formula & space group & system & functional & theoretical band gap [eV] & experiment \\
\hline
MgCdHg2Se4 & I-42m & uniaxial [100] strain of +1.6%, laterally clamped & PBE0 & 1.64 & - \\
Mg2SO & Cmmm & applied [010]–[100] shear of +1.8% & HSE06 & 3.33 & - \\
ScCu2Ga4 & R-3m & lattice fixed to that of ScIr2Ga4 & r2SCAN+SOC & 0.00 & - \\
La2NiP2 & I4/mmm & - & HSE06 & 0.00 & - \\
Sn5Si2C & P3m1 & - & LDA & 0.00 & - \\
Fe2CoGe & P4/mmm & (100) biaxial strain, ε = -1% & optB88-vdW & 0.00 & - \\
wurtzite zinc sulfide & - & - & PBEsol+D3(BJ) & 2.02 & band gap = 3.91 eV (2H, 2 K, gap at Gamma) \\
WFe2ScN & P4/mmm & - & PBEsol & 0.00 & - \\
BeCdO2 & I-42d & pressurized to 6 GPa & HSE06 & 3.02 & - \\
Hf4AlB2Te & P-6m2 & - & r2SCAN & 0.00 & - \\
Hf2Zr3TiN6 & P-62m & - & PBEsol & 0.00 & - \\
Ba2SnPbO6 & C2/m & - & evGW@r2SCAN & 1.56 & - \\
Na3BiS4 & I-43m & - & HSE06 & 2.01 & - \\
GeSi5C5Sn & P3m1 & pressurized to 10 GPa & GFN1-xTB (tight binding) & 0.00 & - \\
Zn3HgS4 & P-43m & - & WC & 1.24 & - \\
In3GaAl2P2As4 & P1 & - & r2SCAN & 1.27 & - \\
Mg2Cu6C & Fm-3m & - & r2SCAN & 0.00 & - \\
Fe2ZnGaAl2 & Amm2 & - & HSE06 & 0.00 & - \\
Cu3Ni & I4/mmm & - & LDA & 0.00 & Cu0.75Ni0.25 (alloy, Fm-3m): band gap = 0 eV (metallic, no gap) \\
BiAlPAs & R3m & - & r2SCAN & 0.00 & - \\
cobalt monophosphide (CoP) & I41md & - & LDA & 0.00 & - \\
MnP-type NiSi & Pnma & +2% uniaxial strain along [100] & MS-PBEl & 0.00 & unstrained NiSi (Pnma): band gap = 0 eV (metallic, no gap) \\
Ta3Ag & Pm-3n & - & HSE12 & 0.00 & - \\
NaCdAsO4 & I-4 & - & r2SCAN0 & 5.20 & - \\